DFT results

We ran DFT (PBEsol) on BaTi2AlO6 (space group Cm, no. 8) and found that its average DOS within approximately ±0.2 eV of the Fermi level is 0.308 states/eV per atom, its spin polarization near E_F is 75.98 % and its maximum spin magnetic moment on a single atom is 0.517 μB. We ran PBEsol+SOC on LiMn3C (space group Pm-3m, no. 221) and found that its average DOS within approximately ±0.2 eV of the Fermi level is 0.730 states/eV per atom, its maximum spin magnetic moment on a single atom is 2.016 μB and its max. abs. orbital moment on a single atom is 0.035 μB. We ran rVV10 on TiFe4Ir (space group F-43m, no. 216) (-1.2% uniaxial strain along [001]) and found that its average DOS within approximately ±0.2 eV of the Fermi level is 1.218 states/eV per atom, its spin polarization near E_F is -21.73 %, its maximum spin magnetic moment on a single atom is 1.827 μB, its E_MAE (easy axis > 0) is 0.007 meV per atom, its MAE density (easy axis if positive) is 0.083 MJ/m³ and its atomic orbital magnetic moment (most magnetic element) is 0.091 μB. When AuHSe (space group P-1, no. 2) is calculated with BEEF-vdW, the average DOS within approximately ±0.2 eV of the Fermi level is 0.514 states/eV per atom. We ran r2SCAN meta-GGA on Cu3Ti-type Cu3Sn and found that its average DOS within approximately ±0.2 eV of the Fermi level is 0.257 states/eV per atom. We ran HSE06 hybrid DFT on ScPt2Ag (space group P4/mmm, no. 123) and found that its average DOS within approximately ±0.2 eV of the Fermi level is 0.131 states/eV per atom. We ran DFT (PBEsol) on TiAl2 (space group Cmmm) and found that its average DOS within approximately ±0.2 eV of the Fermi level is 0.444 states/eV per atom. When Pb2CoSbO6 (space group Fm-3m, no. 225) is calculated with r2SCAN meta-GGA, the average DOS within approximately ±0.2 eV of the Fermi level is 0.516 states/eV per atom, the spin polarization near E_F is -99.96 % and the maximum spin magnetic moment on a single atom is 3.014 μB.